Q: What does DD-r²SCAN give for Cl on O's site next to Ge on Al's site in α-Al2O3 in R-3c (in its lowest form at each charge) (remark: not checked against measurements)?
A: The charge-state -2 relaxation volume, Fermi level pinned to the valence band edge is 30.2 Å3, the ΔV_rel (q = -2, E_F = E_C) is 14.1 Å3, the linear strain dependence of the formation energy under in-plane biaxial tension on (001), defect charge -2, Fermi level pinned at the valence band edge is -1046 meV/%, the strain sensitivity of the defect formation energy under [100] uniaxial tensile stress, signed minimum over orientations (q = -2, Fermi level at VBM) is -409 meV/% and the upper limit over orientations of the formation energy vs. tensile strain slope, uniaxial stress along [100], charge -2, Fermi energy at the valence band edge is -314 meV/%.

Task: estimate the DFT-r2SCAN result for He migration by the interstitial mechanism in WC in P-6m2 (at the highest saddle for diffusion along [001], He next to 3 C and 6 W) (remark: rough, from a coarse k-mesh).
Answer: relaxation volume 4.8 Å3

Task: estimate the DFT-r2SCAN result for interstitial Co in zinc-blende GaP in F-43m (in the lowest form on its migration path) (remark: a rival form or path lies close; not checked against measurements).
Answer: charge-state +1 relaxation volume, Fermi level pinned to the valence band edge 6.3 Å3 and ΔV_rel (q = +1, E_F = E_C) 3.2 Å3

Task: estimate the DFT-r2SCAN result for copper at an interstitial site complexed with scandium substituting for hafnium in monoclinic hafnium(IV) oxide in P21/c (energetically preferred configuration in each charge state) (remark: not checked against measurements).
Answer: charge-state +2 relaxation volume, Fermi level pinned to the valence band edge 6.0 Å3, ΔV_rel (q = +2, E_F = E_C) 7.8 Å3, linear strain dependence of the formation energy under in-plane biaxial tension on (001), defect charge +2, Fermi level pinned at the valence band edge -117 meV/% and linear coefficient of E_f(ε) for uniaxial stress in the [100] direction, ε > 0 in tension, charge state +2, ε_F at the VBM -51 meV/%

Q: What does DD-r²SCAN give for scandium substituting for aluminum complexed with boron substituting for aluminum in wurtzite aluminium nitride (energetically preferred configuration in each charge state) (remark: not checked against measurements)?
A: The relaxation volume of the defect with charge 0 is -3.2 Å3, the dE_f/dε for biaxial strain in the (001) plane, tension positive, q = 0 is 13 meV/%, the strain derivative of the defect formation energy for uniaxial stress along [100] (tensile strain positive), charge state 0, minimum over defect orientations is -12 meV/% and the dE_f/dε for uniaxial stress ∥ [100] (ε > 0 in tension, q = 0, max. over orientations) is 16 meV/%.

Task: estimate the DFT-HSE06 result for carbon substituting for silicon complexed with carbon substituting for silicon in β-trisilicon tetranitride (energetically preferred configuration in each charge state) (remark: not checked against measurements).
Answer: charge-state -2 relaxation volume, Fermi level pinned to the valence band edge -7.8 Å3, ΔV_rel (q = -2, E_F = E_C) -12.2 Å3, linear strain dependence of the formation energy under in-plane biaxial tension on (001), defect charge -2, Fermi level pinned at the valence band edge 368 meV/%, strain sensitivity of the defect formation energy under [100] uniaxial tensile stress, signed minimum over orientations (q = -2, Fermi level at VBM) 40 meV/% and upper limit over orientations of the formation energy vs. tensile strain slope, uniaxial stress along [100], charge -2, Fermi energy at the valence band edge 230 meV/%

Q: What does DD-r²SCAN give for niobium substituting for germanium in rutile germanium(IV) oxide (energetically preferred configuration in each charge state) (remark: not checked against measurements)?
A: The charge-state +1 relaxation volume, Fermi level pinned to the valence band edge is 7.4 Å3, the ΔV_rel (q = +1, E_F = E_C) is 15.7 Å3, the linear strain dependence of the formation energy under in-plane biaxial tension on (001), defect charge +1, Fermi level pinned at the valence band edge is -135 meV/% and the linear coefficient of E_f(ε) for uniaxial stress in the [100] direction, ε > 0 in tension, charge state +1, ε_F at the VBM is -35 meV/%.

Task: estimate the DFT-HSE06 result for substitutional nitrogen complexed with substitutional gallium in diamond-cubic germanium in Fd-3m (energetically preferred configuration in each charge state).
Answer: charge-state -1 relaxation volume, Fermi level pinned to the valence band edge -22.5 Å3, ΔV_rel (q = -1, E_F = E_C) -30.7 Å3, linear strain dependence of the formation energy under in-plane biaxial tension on (001), defect charge -1, Fermi level pinned at the valence band edge 132 meV/%, strain sensitivity of the defect formation energy under [110] uniaxial tensile stress, signed minimum over orientations (q = -1, Fermi level at VBM) 57 meV/% and upper limit over orientations of the formation energy vs. tensile strain slope, uniaxial stress along [110], charge -1, Fermi energy at the valence band edge 73 meV/%

Q: What does DFT-HSE06 give for hydrogen at an interstitial site complexed with strontium substituting for zirconium in baddeleyite (zirconium(IV) oxide) (energetically preferred configuration in each charge state) (remark: the pair may not be bound; not checked against measurements)?
A: The charge-state -3 relaxation volume, Fermi level pinned to the valence band edge is 14.9 Å3, the ΔV_rel (q = -3, E_F = E_C) is 16.7 Å3, the linear strain dependence of the formation energy under in-plane biaxial tension on (001), defect charge -3, Fermi level pinned at the valence band edge is -348 meV/% and the linear coefficient of E_f(ε) for uniaxial stress in the [100] direction, ε > 0 in tension, charge state -3, ε_F at the VBM is -168 meV/%.

Q: What does DFT-r2SCAN give for oxygen at an interstitial site in niobium subnitride (Nb2N) in P-31m (most stable position, O coordination: 6 Nb + 2 N) (remark: rough, from a coarse k-mesh)?
A: The relaxation volume is 2.9 Å3.

Task: estimate the RPBE result for Sn on Ta's site in Ta in Im-3m (remark: the same calculation in PBEsol missed its lab check).
Answer: relaxation volume 3.3 Å3, strain derivative of the formation energy under tensile biaxial strain in the (110) plane -38 meV/% and formation energy change per unit tensile strain under [100] uniaxial stress -9 meV/%

Task: estimate the DD-r²SCAN result for Au on Si's site next to S on Si's site in diamond cubic Si in Fd-3m (in its lowest form at each charge) (remark: the spin is unsure).
Answer: charge-state +1 relaxation volume, Fermi level pinned to the valence band edge 3.2 Å3, ΔV_rel (q = +1, E_F = E_C) 0.5 Å3, linear strain dependence of the formation energy under in-plane biaxial tension on (001), defect charge +1, Fermi level pinned at the valence band edge -25 meV/%, strain sensitivity of the defect formation energy under [110] uniaxial tensile stress, signed minimum over orientations (q = +1, Fermi level at VBM) -42 meV/% and upper limit over orientations of the formation energy vs. tensile strain slope, uniaxial stress along [110], charge +1, Fermi energy at the valence band edge 18 meV/%

Q: What does DFT-PBEsol give for calcium at an interstitial site in sinoite (disilicon dinitride oxide) (in the lowest-energy configuration along its migration path) (remark: not checked against measurements)?
A: The charge-state +2 relaxation volume, Fermi level pinned to the valence band edge is -0.8 Å3 and the ΔV_rel (q = +2, E_F = E_C) is 20.0 Å3.

Task: estimate the DFT-r2SCAN result for sulfur substituting for oxygen complexed with copper substituting for zinc in wurtzite zinc monoxide (energetically preferred configuration in each charge state) (remark: not checked against measurements).
Answer: charge-state +1 relaxation volume, Fermi level pinned to the valence band edge 11.9 Å3, ΔV_rel (q = +1, E_F = E_C) 13.5 Å3, linear strain dependence of the formation energy under in-plane biaxial tension on (001), defect charge +1, Fermi level pinned at the valence band edge -141 meV/%, strain sensitivity of the defect formation energy under [100] uniaxial tensile stress, signed minimum over orientations (q = +1, Fermi level at VBM) -62 meV/% and upper limit over orientations of the formation energy vs. tensile strain slope, uniaxial stress along [100], charge +1, Fermi energy at the valence band edge -25 meV/%

Task: estimate the DFT-r2SCAN result for a gallium interstitial complexed with cadmium substituting for gallium in wurtzite gallium mononitride (energetically preferred configuration in each charge state) (remark: not checked against measurements).
Answer: charge-state +2 relaxation volume, Fermi level pinned to the valence band edge 21.9 Å3, ΔV_rel (q = +2, E_F = E_C) 33.4 Å3, linear strain dependence of the formation energy under in-plane biaxial tension on (001), defect charge +2, Fermi level pinned at the valence band edge -396 meV/%, strain sensitivity of the defect formation energy under [100] uniaxial tensile stress, signed minimum over orientations (q = +2, Fermi level at VBM) -140 meV/% and upper limit over orientations of the formation energy vs. tensile strain slope, uniaxial stress along [100], charge +2, Fermi energy at the valence band edge -122 meV/%

Q: What does DD-r²SCAN give for nitrogen substituting for oxygen complexed with boron substituting for silicon in hafnium(IV) silicate (HfSiO4) in I41/amd (energetically preferred configuration in each charge state) (remark: the pair may not be bound; not checked against measurements)?
A: The charge-state -2 relaxation volume, Fermi level pinned to the valence band edge is -1.9 Å3, the ΔV_rel (q = -2, E_F = E_C) is -9.7 Å3, the linear strain dependence of the formation energy under in-plane biaxial tension on (001), defect charge -2, Fermi level pinned at the valence band edge is 36 meV/%, the strain sensitivity of the defect formation energy under [100] uniaxial tensile stress, signed minimum over orientations (q = -2, Fermi level at VBM) is 15 meV/% and the upper limit over orientations of the formation energy vs. tensile strain slope, uniaxial stress along [100], charge -2, Fermi energy at the valence band edge is 19 meV/%.

Q: What does DFT-HSE06 give for Cr on Ga's site in zinc-blende GaAs in F-43m (in its lowest form at each charge)?
A: The relaxation volume of the defect with charge 0 is 1.2 Å3, the lowest (most negative or least positive) strain derivative of the formation energy among defect orientations, (001) biaxial tension, q = 0 is -42 meV/%, the (dE_f/dε_∥)_max over orientations, (001) biaxial strain, tension positive, q = 0 is 11 meV/%, the strain derivative of the defect formation energy for uniaxial stress along [110] (tensile strain positive), charge state 0, minimum over defect orientations is -55 meV/% and the dE_f/dε for uniaxial stress ∥ [110] (ε > 0 in tension, q = 0, max. over orientations) is 14 meV/%.

Q: What does DFT-HSE06 give for substitutional germanium complexed with substitutional aluminum in cubic diamond (carbon) (energetically preferred configuration in each charge state)?
A: The charge-state +1 relaxation volume, Fermi level pinned to the valence band edge is 17.3 Å3, the ΔV_rel (q = +1, E_F = E_C) is 18.1 Å3, the linear strain dependence of the formation energy under in-plane biaxial tension on (001), defect charge +1, Fermi level pinned at the valence band edge is -893 meV/%, the strain sensitivity of the defect formation energy under [110] uniaxial tensile stress, signed minimum over orientations (q = +1, Fermi level at VBM) is -597 meV/% and the upper limit over orientations of the formation energy vs. tensile strain slope, uniaxial stress along [110], charge +1, Fermi energy at the valence band edge is -288 meV/%.

Q: What does DFT-r2SCAN give for interstitial S in MoSi2 in I4/mmm (most stable site, S next to 3 Si and 3 Mo, host Si displaced off the lattice sites) (remark: rough, from a coarse k-mesh)?
A: The relaxation volume is 19.1 Å3.

Task: estimate the DFT-r2SCAN result for the V_O–P complex in iridium(IV) oxide (IrO2) in P42/mnm (3 Ir and 1 O around the phosphorus atom) (remark: rough, from a coarse k-mesh).
Answer: relaxation volume 10.7 Å3

Task: estimate the DFT-r2SCAN result for Ga on Mg's site next to Ga on Mg's site in MgO in Fm-3m (in its lowest form at each charge) (remark: the pair may not be bound; not checked against measurements).
Answer: charge-state +2 relaxation volume, Fermi level pinned to the valence band edge 0.7 Å3, ΔV_rel (q = +2, E_F = E_C) 20.3 Å3, (dE_f/dε_∥)_min over orientations, (001) biaxial strain, tension positive, q = +2, E_F = E_VBM -16 meV/%, max. slope of formation energy vs. (001) biaxial tensile strain across orientational variants of the defect, q = +2, E_F = VBM -7 meV/%, strain sensitivity of the defect formation energy under [110] uniaxial tensile stress, signed minimum over orientations (q = +2, Fermi level at VBM) -10 meV/% and upper limit over orientations of the formation energy vs. tensile strain slope, uniaxial stress along [110], charge +2, Fermi energy at the valence band edge -4 meV/%

Task: estimate the DFT-r2SCAN result for nitrogen substituting for oxygen complexed with boron substituting for silicon in low quartz (silicon(IV) oxide) (energetically preferred configuration in each charge state) (remark: not checked against measurements).
Answer: charge-state +1 relaxation volume, Fermi level pinned to the valence band edge -20.0 Å3 and ΔV_rel (q = +1, E_F = E_C) -5.1 Å3

Q: What does DFT-r2SCAN give for a carbon-site vacancy complexed with magnesium substituting for silicon in 4H-carborundum (energetically preferred configuration in each charge state) (remark: not checked against measurements)?
A: The charge-state -1 relaxation volume, Fermi level pinned to the valence band edge is 4.5 Å3, the ΔV_rel (q = -1, E_F = E_C) is 4.1 Å3, the linear strain dependence of the formation energy under in-plane biaxial tension on (001), defect charge -1, Fermi level pinned at the valence band edge is 5 meV/%, the strain sensitivity of the defect formation energy under [100] uniaxial tensile stress, signed minimum over orientations (q = -1, Fermi level at VBM) is -10 meV/% and the upper limit over orientations of the formation energy vs. tensile strain slope, uniaxial stress along [100], charge -1, Fermi energy at the valence band edge is 27 meV/%.

Q: What does DFT-HSE06 give for nitrogen at an interstitial site in cubic boron monoarsenide (in the lowest-energy configuration along its migration path) (remark: not checked against measurements)?
A: The charge-state +1 relaxation volume, Fermi level pinned to the valence band edge is 12.7 Å3 and the ΔV_rel (q = +1, E_F = E_C) is 11.7 Å3.